Computed values

Within r2SCAN meta-GGA, BiGaO3 in R3c is found to have a density of 8.95 g/cm3, an E_compound − E_competing phases of 51 meV atom⁻¹ and an atomization energy per atom of 4.38 eV per atom.